At the r²SCAN-D4/SMD//B3LYP-D4 level, the aqueous cleavage of the Ge-O bond of Ge(GeH3)3-OH (a cluster model of germanium) by HF2⁻ (3 further explicit waters, etchant at 1 mol/L, associative path) (remark: this method missed its lab check) shows a ΔG of the first intermediate (adduct) vs. separated reactants at 25 °C of 39.2 kJ mol⁻¹ and a Gibbs free energy change from the separated reactants to the second intermediate, an adduct, at 25 °C of 25.4 kJ mol⁻¹.

According to r²SCAN on r²SCAN+rVV10 geometries, a surface O atom (bonded to 2 Hf, and to Al of the adsorbate; 0.2 Å below the adsorbate-free surface's top heavy atom) beside the adsorbed product of the step O-H* + AlMe2Cl → O-AlMeCl* + CH4 on OH-terminated m-HfO₂(001) (7.6 bridging OH nm⁻²) (coverage 0.95 per nm²) (remark: the product may have lower forms) has a Bader charge on O in the ground state of -1.41 e and a final-state partial charge on O from Bader analysis, including the charge of the core hole of -0.84 e.

At the ωB97M-V//ωB97X-D3(BJ) level, gaseous V(OH)(OEt)3 (name: triethoxo(hydroxo)vanadium) shows an energy change of the cation on relaxation from the neutral geometry of -0.79 eV and an anion relaxation energy (E_relaxed − E_neutral geometry) of -0.88 eV.

At the r²SCAN+rVV10//rev-vdW-DF2 level, the surface step SiH₃CH₃(ads) → CH₃(ads) + SiH₃(ads) on RuSi(110) (CsCl type, Ru/Si termination) with 14.4 preadsorbed Si per nm² (0.97 nm² cell) (remark: not checked against measurements; the surface itself rearranges; the layer rearranges into a higher form than its reference, and a lower one may exist) shows a reaction energy with each species adsorbed separately of -0.39 eV.

According to HSE06, H interstitial near the o-HfO₂(100)/a-SiO₂ interface (6.4 Å into the amorphous SiO2 from interface 1, bonded to 1 O at charge +1, bonded to 1 Si at charge -1) (remark: one site in one model; the H stays a proton, with its electrons on the stack's own atoms; this method missed its lab check) has a one third of the trace of the 29Si hyperfine tensor A, atom with the most spin, charge state 0 of -1238.6 MHz.

At the r²SCAN+rVV10 level, the band of the umbrella of CH3 bonded to C (2 modes per cell) at the reacting site before the step ZnEt* → Zn* + Et* (earlier: ZnEt2 dissociates at its bond to Et) on bare (111)-oriented Ir (1.0 nm² cell) (remark: such values missed their lab check in r2SCAN+rVV10; noisy force constants) shows an intensity-weighted harmonic frequency ΣI_iω_i/ΣI_i of 1387 1/cm and a harmonic wavenumber with deuterium substituted for hydrogen of 1055 1/cm.

At the ωB97X-D3(BJ) level, the gas-phase abstraction Rh(C2H4)2(acac) + Br → Rh(CH3C(O)CHC(CH2)O)(C2H4)2 + HBr (acac: acetylacetonate) shows a distance between the C and H atoms of the reacting bond in the first reactant of 1.10 Å, a Mayer bond order in reactant 1 of the C–H bond involved in the reaction of 0.96, a Hirshfeld stockholder charge of the first reactant's rhodium atom of 0.36 e and a reaction-centre C charge in the first reactant by Hirshfeld partitioning of -0.12 e.

According to r²SCAN on HSE06 geometries, the F_O-Hf_Zr complex in monoclinic ZrO₂ [P2₁/c] (charge 0, spin 1/2, on the O site with 3 Zr at a mean 2.09 Å, about C1 symmetry, nucleus: Zr with 6 O at 2.12 to 2.26 Å and 1 F at 2.23 Å, with the most spin) (remark: hardly checked against measurements for such a metal; the orbital term is left out, and may be large; the isotropic part lacks core polarization; in a test radical the isotropic part was over 25% off the all-electron value) has a b(⁹¹Zr) (axial hf coupling, A∥ = a + 2b) of -9.78 MHz.

At the ωB97X-D3(BJ) level, gaseous IrCp(CO)(thf)⁻ (doublet, in loosely held pieces, anion of: carbonyl(cyclopentadienyl)(tetrahydrofuran)iridium) shows a shortest Ir–C distance of 1.799 Å.

According to r²SCAN+rVV10//rev-vdW-DF2, solid Er(C11H20N2)(C11H19N2)3 (C11H20N2 has SMILES CC(C)(C)c1cc(C(C)(C)C)[nH]n1, C11H19N2 has SMILES CC(C)(C)c1cc(C(C)(C)C)[n-]n1) (molecular crystal, space group P21/c, 4 formula units per primitive cell) (remark: the same calculation in rev-vdW-DF2 missed its lab check on differences between like compounds) has a vibrationless sublimation energy Δ_subE at 0 K of 199.2 kJ mol⁻¹ and an enthalpy of sublimation at 298 K, estimated as the static sublimation energy minus 2RT of 194.3 kJ mol⁻¹.

According to r2SCAN, interstitial He diffusion in CoSi [P2₁3] (at the highest saddle for diffusion in three dimensions, He next to 1 Co and 1 Si) has a minimum He-Co distance of 1.57 Å, a minimum He-Si distance of 1.83 Å, a separation of the helium atom from the closest ideal He-neighboring cobalt lattice site of 1.23 Å and a jump length of He of 1.57 Å.

According to r²SCAN+rVV10 with HSE06 band edges, a Sr_Mo center in rhombohedral MoS₂ has a (−/2−) charge transition level above the VBM of 0.74 eV and a (−/2−) charge transition level below the CBM of 0.69 eV.

At the RPBE//rev-vdW-DF2 level, the reaction Si2Cl6* → SiCl2SiCl3* + Cl* on Si-terminated IrSi(011) (axes b < a < c) precovered with 19.1 Ir per nm² (1.57 nm² cell) (remark: the surface itself rearranges; the saddle is mainly another motion than the bond's breaking; it binds differently on the clean surface) shows a coverage-induced shift of the transition-state energy from its clean-surface value, both relative to the gas phase of -0.53 eV.

At the binary-encounter-Bethe (BEB) theory on G0W0 levels//ωB97X-D3(BJ) level, gaseous SnMe3(OPh) (name: trimethyl(phenoxo)tin) (remark: not checked against measurements) shows an electron energy at the ionization cross section maximum of 71 eV.

According to LAK on r²SCAN geometries, an O atom (bonded to 2 In and 2 Ga; 3.68 Å from the defect) at interstitial H (charge +1; as a hydroxyl; nearest metals Ga at 2.4 Å, In at 2.6 Å, Ga at 3.1 Å, Ga at 3.2 Å and In at 3.2 Å) in non-crystalline In-Ga oxide of metal composition In:Ga = 1:2 (remark: such values missed their lab check; a learned potential made the glass; includes a lasting rearrangement of the glass) has a ¹⁷O C_Q of -2.18 MHz.

According to ωB97M-V/C-PCM//B3LYP-D4, the aqueous cleavage of the Sn-O bond of SnF3-OSn(OH)3 (a cluster model of SnO2) by water (3 further explicit waters, in pure water, hydrolysis) (remark: this method missed its lab check; the metal has fewer neighbors than in many solids, so may react far more easily than its film; the metal may hold too few waters; ωB97M-V's barriers on metals are below measured ones; forms with a further bridge, which can be much lower, were left out) has a maximum Gibbs energy rise from the reactants or any minimum to a later transition state at 25 °C of 70.4 kJ mol⁻¹ and a log10 of the reaction rate per bond in 1/s from the Eyring equation for pure water at 25 °C of 0.5.

At the optB88-vdW on rev-vdW-DF2 geometries level, an ordered monolayer of the alkyne C8H6 (R-C≡CH → RCC* + ½ H2, R = phenyl) on uncoated RuAl(110) substrate (3.99 molecules per nm², 2 per cell) (remark: not checked against measurements; r2SCAN+rVV10's magnetism here may be an artefact; noisy by about 0.05 eV) shows a work function of the bare surface of 4.92 eV.

At the ωB97M-V/SMD//B3LYP-D4 with no outer waters level, [Ge(H₃SiO₄)₂(OH)₄]2− in water (octahedral, singlet, ligand bound by 2 O, protonated at O ×6; ligand, in any protonation state: silicate) shows a minimum WBI(Ge–O, ligand) of 0.47, a max. Wiberg bond order Ge···O (ligand) of 0.52, a smallest Ge–O(hydroxide) Wiberg bond index (WBI) of 0.53 and a max. WBI(Ge–OH) of 0.59.

According to HSE06, O on C's site with added H near the interface of nitrided SiO2 on the polar faces of 4H-SiC (0.9 Å into the 4H-SiC from interface 1, the Si face, (0001), of 4H-SiC against nitrided SiO2) (remark: one site in one model; not checked against measurements) has a binding energy with respect to atomic H (positive = exothermic binding), q = +2 → +2 of 1.46 eV, a binding energy with respect to atomic H (positive = exothermic binding), q = +1 → +1 of 2.78 eV, a binding energy with respect to atomic H (positive = exothermic binding), q = 0 → 0 of 2.04 eV, an energy gained on binding a free H atom with the Fermi level at the top of the 4H-SiC valence band of 2.37 eV, a binding energy relative to an isolated H atom with the Fermi level at midgap of 4H-SiC (positive = bound) of 2.50 eV and a binding energy with respect to free atomic hydrogen for a Fermi level at the 4H-SiC conduction-band edge (positive means favourable) of 2.43 eV.

At the HSE06 on r²SCAN+rVV10 geometries level, wurtzite GaN co-doped with Zn (16.7% of cation sites) and Ti (16.7% of cation sites) ((0001) film at +2% biaxial strain, one quasi-random Ga32Zn8Ti8N48 cell, lowest unconstrained path found for polarization reversal in 48 formula units) (remark: not checked against measurements) shows a ferroelectric switching energy barrier of 82.6 meV per formula unit.

According to r²SCAN+rVV10 on rev-vdW-DF2 geometries, an ordered monolayer of the sulfonic acid C18H38O3S (R-SO3H → RSO3* + ½ H2, R = octadecyl) on W(110) (clean surface) (3.54 molecules per nm², 1 per cell) (remark: this kind of calculation missed its lab check; such changes were mostly too negative) has a Φ_coated − Φ_uncoated of -3.26 eV.

At the DD-PBE0 on HSE06 geometries level, the Sc_Al-Ti_Al complex in w-AlN (charge -1, spin 1, about Cs symmetry, nucleus: Al with 4 N at 1.86 to 1.90 Å, 2.92 Å from the atom with the most spin, mean of 2 alike) (remark: the isotropic part lacks core polarization) shows a ²⁷Al Fermi contact coupling A_iso of 5.66 MHz and a ²⁷Al anisotropic hyperfine constant b (A∥ = a + 2b) of 0.39 MHz.

According to r²SCAN+rVV10, O₂ on amorphous Si₃N₄ bearing F and NH at 4.3 and 4.3 per nm², respectively (coverage 0.86 per nm², intact) (remark: not checked against measurements; one small patch, and a learned potential made the glass; the surface is metastable, as it has a lower form; at best metastable, as a reacted form is lower in r2SCAN+rVV10) has an adsorption energy, defined as E(adsorbate/surface) − E(surface) − E(free adsorbate) of -0.20 eV.

According to HSE06, vanadium (V, which isn't a vacancy) on Ti's site in tetragonal SrTiO3 [I4/mcm] (charge -1, spin 1, about C1 symmetry, nucleus: Ti with 6 O at 1.84 to 2.04 Å, 3.85 Å from the atom with the most spin) (remark: hardly checked against measurements for such a metal; some of the distortion may be the host's own) has a ⁴⁷Ti Fermi contact term a_iso of 1.22 MHz and a dipolar hyperfine constant T for ⁴⁷Ti (A∥ = a_iso + 2T) of -0.11 MHz.

At the HISS level, interstitial H near the GeO₂/Ge(110) interface (2.4 Å into the Ge from interface 2, bonded to 2 Ge at charge +1, bonded to 1 Ge at charge -1) (remark: one site in one model; the same calculation in HSE06 missed its lab check) shows a Hubbard U of the defect level, U_eff, with q = 0 as the middle charge state of -0.60 eV.

According to rev-vdW-DF2, an ordered monolayer of the carboxylic acid C5H10O2 (R-COOH → RCOO* + H*, R = butyl, H* on a surface anion) on bare hexagonal La2O3(0001) (4.99 molecules per nm², 2 per cell) (remark: this kind of calculation missed its lab check; includes a rearrangement of the surface) has a ML thickness (top atom of uncoated substrate to top atom of film, leaving out H) of 6.2 Å.

At the r2SCAN level, an In atom (bonded to 4 O; 3.90 Å from the defect) at an O vacancy (charge +2; the missing O was bonded to 4 In; nearest metals In at 2.2 Å, In at 2.6 Å, In at 2.7 Å, In at 2.8 Å and In at 3.6 Å) in In₂O₃ with an amorphous structure (remark: such values missed their lab check, which had only other elements; a learned potential made the glass; includes a lasting rearrangement of the glass) shows a ¹¹⁵In NQCC (C_Q) of 282 MHz and a ηQ of 0.82.

According to r²SCAN+rVV10, the ligand transfer F* + Al(CH3)3 → CH3* + AlF(CH3)2, which hands CH3 to a top Sc atom (originally bonded to 5 F; already with 1 CH3 in place of as many F) on ScF₃(100) at its fivefold site (1.62 nm² cell) (remark: not checked against measurements) has a binding energy of the reactant on the surface before reaction (negative if bound) of -1.94 eV, a ΔE_rxn (separated reactants → separated products) of 1.35 eV, a reaction energy from the separated reactants to the adsorbed products, before desorption of -0.86 eV and a product desorption energy of 2.22 eV.

At the RPBE on rescaled r²SCAN geometries level, a free-standing (010) slab, 2.48 nm thick, of ZrSi₂ [Cmcm] (16 atomic layers, both faces Si-terminated and cut 2.14 Å above the next Zr layer) shows a density of states at the Fermi level of 0.379 states/(eV atom).

According to HSE06 on r²SCAN geometries, a Ga atom (bonded to 4 O; 3.55 Å from the defect) at an O vacancy (charge 0; the missing O was bonded to 2 Ga and 1 Zn; nearest metals Ga at 1.5 Å, Ga at 1.6 Å, Zn at 2.4 Å, Ga at 3.3 Å and Zn at 3.5 Å) in amorphous phase of In-Ga-Zn-O with 1:3:6 cation stoichiometry (remark: such values missed their lab check; a learned potential made the glass) has a C_Q(⁷¹Ga) of 18.2 MHz.

According to r2SCAN, an O atom (bonded to 3 In and 1 Ga; 3.64 Å from the defect) at interstitial H (charge -1; as a hydroxyl; nearest metals In at 2.5 Å, In at 2.7 Å, In at 2.7 Å, In at 2.7 Å and In at 2.8 Å) in non-crystalline In-Ga oxide of metal composition In:Ga = 2:1 (remark: not checked against measurements; a learned potential made the glass; metals trap two of the electrons, and in HSE06 such forms are almost never as stable as charge +1; includes a lasting rearrangement of the glass; without the cell's charged background, about 0.2 eV higher per unit of positive charge; with the core hole its sign may differ) has an initial-state ΔBE(O 1s) vs. the O mean in the defect-free film of 0.50 eV and an O 1s binding energy shift in the initial-state approximation, relative to the same atom without the defect of -0.25 eV.

At the HSE06 ΔSCF on r²SCAN+rVV10 geometries level, a C atom (in a molecule with no bond to the surface; bonded to 2 N) of intact adsorbed 1,3-dimethylimidazol-2-ylidene on hydroxylated α-Al₂O₃(0001) (15.3 bridging OH/nm²) (coverage 0.73 per nm²) (remark: not checked against measurements) shows a C 1s binding-energy shift from the gas-phase IMe reference (C bonded to 2 N) of -0.27 eV.